| compound | space group | system | method | result |
|---|---|---|---|---|
| B2 In1 Ir5 Lu2 | Cmmm | - | Meep, on r2SCAN | contrast of the mask's dense lines 97.2 %; mask's difference in best focus between two pitches 5.6 nm |
| Au3 Cu3 Ta2 Te8 | R3m | temperature: 300 | DFT (r2SCAN) | lattice thermal conductivity along c at 300 K by the Boltzmann equation in r2SCAN 1.78 W/(m K) |
| Zr2N | P42/mnm | - | DFT-PBEsol | density 6.91 g/cm³; energy above competing phases -32 meV/atom; states at Fermi level 0.49 per eV per atom |
| Al4 Ba1 Ir3 | P4/mmm | - | SCAN | magnetic moment 0.00 μB/atom |
| Be3Si2O7 | P21 | - | DFT (r2SCAN) | formation energy -2.93 eV/atom |
| In2 Te1 (01-12) surface | P-3m1 | - | r2SCAN+rVV10 | work function 3.80 eV |
| TlAuS | P42/nmc | - | DFT (r2SCAN) | shear modulus 5 GPa; Young's modulus 13 GPa |
| KVMoO6 | Cc | - | at 0 K, r2SCAN | largest clamped Pockels coefficient r 44.49 pm/V; largest clamped n³r over the permittivity along the field 18.29 pm/V; clamped n³r in the best direction 421.1 pm/V |
| beta-GaSe | P63/mmc | - | r2SCAN+D4 | magnetic moment 0.00 μB/atom |
| Cs4 S2 Se1 Te3 | P1 | - | r2SCAN+rVV10 | bulk modulus 15 GPa |
| Fe1 Ge1 N4 Ta1 | P4122 | - | a learned potential, harmonic, on a structure that the potential relaxed and DFT didn't | lowest optical phonon at Γ (negative if imaginary) by a learned potential -145 cm⁻¹; highest phonon at Γ without the LO shift by a learned potential 863 cm⁻¹; lowest phonon among the waves that double the cell (negative if imaginary) by a learned potential -151 cm⁻¹; most imaginary phonon (negative, or 0 if there is none) by a learned potential -151 cm⁻¹; top of the phonon spectrum by a learned potential 863 cm⁻¹ |
| K2SrBeI4Br2 | C2/c | - | DFT (r2SCAN) | magnetic moment 0.00 μB/atom |